Computed values

compound, system, functional, remark, result
amorphous SiO2 with 4.1 OH per nm², "MoO2Cl2 adsorbed on a full inhibitor layer of 1,3-dimethylimidazol-2-ylidene (bound by IMe + H* → C5H9N2*; 0.7 per nm²), 1.45 nm² cell, gas at 10 Pa", transition-state theory on rev-vdW-DF2//r2SCAN+rVV10, not checked against measurements; one patch of a glass that a learned potential made; the slab has a lower form; with estimated vibrations, "log10 of the equilibrium fractional coverage by the intact molecule, ignoring reactions (400 °C) -4.0"
clean Ru(0001) surface, "RuO4 adsorbed on a full inhibitor layer of isopropanol (bound by iPrOH → C3H7O* + ½ H2; 3.8 per nm²), in-plane cell area 1.57 nm², pressure of the gas 10 Pa", transition-state theory on optB88-vdW//r2SCAN+rVV10, "not checked against measurements; the inhibitors move aside, over an unknown barrier; with estimated vibrations", "log10 of the equilibrium fractional coverage by the intact molecule, ignoring reactions (250 °C) 0.0"
amorphous HfO2 film surface with an areal OH density of 6.7/nm², "tricarbonyl(trimethylenemethane)ruthenium adsorbed on a full inhibitor layer of 3-hexyne (bound by hexyne + H* → C6H11*; 2.5 per nm²), less one molecule per cell,, in-plane cell area 1.19 nm², pressure of the gas 10 Pa", transition-state theory on optB88-vdW//r2SCAN+rVV10, not checked against measurements; one patch of a glass that a learned potential made; with estimated vibrations, "log10 of the equilibrium fractional coverage by the intact molecule, ignoring reactions (250 °C) -4.8"
bare TiN(100), "(benzene)(1,3-cyclohexadiene)ruthenium adsorbed on a full inhibitor layer of aniline (bound by aniline → C6H6N* + ½ H2; 4.5 per nm²), 1.78 nm² cell, gas at 10 Pa", transition-state theory on rev-vdW-DF2//r2SCAN+rVV10, not checked against measurements; with estimated vibrations, "log10 of the equilibrium fractional coverage by the intact molecule, ignoring reactions (250 °C) -10.1"
clean W(110) surface, "MoOCl4 adsorbed on a full inhibitor layer of trimethoxy(propyl)silane (bound by Si(nPr)(OMe)3 → SiC5H13O2* + CH2O* + ½ H2; 2.0 per nm²), less one molecule per cell,, in-plane cell area 1.48 nm², pressure of the gas 10 Pa", transition-state theory on r2SCAN+rVV10, not checked against measurements; the reference layer relaxed to a lower form; with estimated vibrations, "log10 of the equilibrium fractional coverage by the intact molecule, ignoring reactions (400 °C) 0.0"
"amorphous Si3N4, surface groups: 4.3 NH2/nm² + 4.3 NH/nm²", "tricarbonyl(trimethylenemethane)ruthenium adsorbed on a full inhibitor layer of HCOOH (bound by HCOOH + NH2* → CHO2* + NH3; 4.3 per nm²), less one molecule per cell,, in-plane cell area 1.16 nm², pressure of the gas 10 Pa", transition-state theory on rev-vdW-DF2//r2SCAN+rVV10, not checked against measurements; one patch of a glass that a learned potential made; the slab has a lower form; with estimated vibrations, "log10 of the equilibrium fractional coverage by the intact molecule, ignoring reactions (250 °C) -9.3"
amorphous Al2O3 film surface with an areal OH density of 7.2/nm², "MoCl5 adsorbed on a full inhibitor layer of 1-octanethiol (bound by OctSH + OH* → C8H17S* + H2O; 4.5 per nm²), less one molecule per cell,, in-plane cell area 1.11 nm², pressure of the gas 10 Pa", transition-state theory on optB88-vdW//r2SCAN+rVV10, not checked against measurements; one patch of a glass that a learned potential made; the slab has a lower form; with estimated vibrations, "log10 of the equilibrium fractional coverage by the intact molecule, ignoring reactions (400 °C) -6.2"
clean Mo(110) surface, "Mo(CO)6 adsorbed on a full inhibitor layer of pyrrole (bound by pyrrole → C4H4N* + ½ H2; 4.6 per nm²), in-plane cell area 1.54 nm², pressure of the gas 10 Pa", transition-state theory on optB88-vdW//r2SCAN+rVV10, not checked against measurements; with estimated vibrations, "log10 of the equilibrium fractional coverage by the intact molecule, ignoring reactions (250 °C) -6.6"
clean Cu(111) surface, "bis(cyclopentadienyl)ruthenium adsorbed on a full inhibitor layer of acetylacetone (enol) (bound by Hacac → C5H7O2* + ½ H2; 2.7 per nm²), in-plane cell area 1.48 nm², pressure of the gas 10 Pa", transition-state theory on rev-vdW-DF2//r2SCAN+rVV10, "not checked against measurements; the inhibitors move aside, over an unknown barrier; with estimated vibrations", "log10 of the equilibrium fractional coverage by the intact molecule, ignoring reactions (250 °C) -9.6"
"clean NiSi(010) facet (space group No. 62 in the Pnma setting, shortest lattice vector b)", "tricarbonyl(trimethylenemethane)ruthenium adsorbed on a full inhibitor layer of aniline (bound by aniline → C6H6N* + H*; 2.7 per nm²), less one molecule per cell,, in-plane cell area 1.13 nm², pressure of the gas 10 Pa", transition-state theory on rev-vdW-DF2//r2SCAN+rVV10, not checked against measurements; the slab has a lower form; with estimated vibrations, "log10 of the equilibrium fractional coverage by the intact molecule, ignoring reactions (250 °C) -7.0"
amorphous TiO2 with 4.1 OH per nm², "H2O adsorbed on a full inhibitor layer of butanethiol (bound by BuSH + OH* → C4H9S* + H2O; 2.7 per nm²), 1.46 nm² cell, gas at 10 Pa", transition-state theory on rev-vdW-DF2//r2SCAN+rVV10, r2SCAN+rVV10 missed its lab check on layers' densities and losses; one patch of a glass that a learned potential made, "log10 of the equilibrium fractional coverage by the intact molecule, ignoring reactions (250 °C) -4.9"